DFT results

formula & space group & case & observed & method & remark & result \\
\hline
body-centered cubic V & - & - & C44 = 42.6 GPa (cubic, single crystal, 293 K) & optB88-vdW & - & elastic constant C44 8.5 GPa; elastic constant C66 8.5 GPa \\
V3Ru4Ge & R-3m & - & - & r2SCAN with spin–orbit coupling & - & magnetic anisotropy constant 0.18 MJ/m³; magnetic anisotropy energy 0.12 meV per magnetic atom; magnetic anisotropy field 2.2 T; magnetic hardness parameter 2.30; bound on the energy product 8 kJ/m³ \\
FrCuPuSe3 & Cmcm & - & - & r2SCAN+rVV10 shifted to the HSE06 gap & - & refractive index at 589 nm 2.16 \\
Ni2RuIr2 & Immm & Mössbauer signal from 193Ir nuclei & - & DFT (r2SCAN) & - & quadrupole splitting (Ir) -1.09 mm/s; field gradient Vzz (Ir) -6.27 ×10²¹ V/m²; field gradient's asymmetry (Ir) 0.91 \\
Fe2AlB2 MAB phase & - & - & - & r2SCAN with spin–orbit coupling & - & orbital moments (spins along a, Fe) 0.013 μB; orbital moments (spins along a, Al) -0.002 μB; orbital moments (spins along b, Fe) 0.009 μB; orbital moments (spins along b, Al) -0.001 μB \\
Fe5Pt4 & I4/mmm & - & - & r2SCAN with spin–orbit coupling & - & orbital moments (spins along c, Pt) 0.092 μB; orbital moments (spins along a, Pt) 0.086 μB \\
MnNi6In & P4/mmm & - & - & r2SCAN with spin–orbit coupling & - & orbital moments (spins along c, Mn) 0.015 μB; orbital moments (spins along a, Mn) 0.014 μB \\
CsV4S8 & C2 & - & - & DFT (r2SCAN) & - & electrons per atom (filled shells, Cs 5p) 6.0; band centre from the valence band top (filled shells, Cs 5p) -8.53 eV; electrons per atom (filled shells, V 3d) 3.7; band centre from the valence band top (filled shells, V 3d) -2.50 eV; electrons per atom (filled shells, S 3p) 4.6; band centre from the valence band top (filled shells, S 3p) -3.11 eV \\
Fe2AuAl & P4mm & - & - & DFT (r2SCAN) & - & field gradient Vzz (Au) -13.6 ×10²¹ V/m²; field gradient's asymmetry (Au) 0.00; quadrupole coupling size (Au) 179 MHz; highest NQR line (Au) 89.7 MHz \\
amorphous silica–NiZr interface & - & - & - & DFT (r2SCAN) & a learned potential made the glass & unrelaxed work of separation 2.058 J/m² \\
P63/mmc copper(II) sulfide (0001)/Cmcm BaPd(010) & - & - & - & r2SCAN+rVV10 & - & work of separation 1.59 J/m²; shortest distance across 3.00 Å; contact potential 3.44 eV \\
amorphous SiO2 & - & Ni on Si's site, mean over sites & - & hybrid DFT (HSE06) & this method failed its lab check; a learned potential made the glass; HSE06 spreads holes too much in silica; only 1 of 6 sites gave a value & effective correlation energy U (charge 0) 1.55 eV \\
FeZr2S4 & Cm & - & - & DFT (r2SCAN) & - & rms displacement at 298 K (Fe, a) 0.079 Å; rms displacement at 298 K (Fe, b) 0.081 Å; rms displacement at 298 K (Fe, c) 0.086 Å; rms displacement at 298 K (Zr, a) 0.083 Å; rms displacement at 298 K (Zr, b) 0.075 Å; rms displacement at 298 K (Zr, c) 0.077 Å \\
BiMn2O6 & P-31m & - & - & r2SCAN with spin–orbit coupling & - & magnetic anisotropy constant -0.21 MJ/m³; magnetic anisotropy energy -0.066 meV per magnetic atom \\
BaMg2Sb2 & P-3m1 & antimony vacancy defect & - & DD-RSH-CAM & further charges may be stable & transition level above valence band (+2/+1) 0.26 eV; transition level below conduction band (+2/+1) 1.20 eV \\
RbCaFe2Cl8 & C2/m & - & - & hybrid DFT (HSE06) & - & sizes of the largest moments within atomic spheres (Fe) 4.07 μB; sizes of the largest moments within atomic spheres (Cl) 0.20 μB \\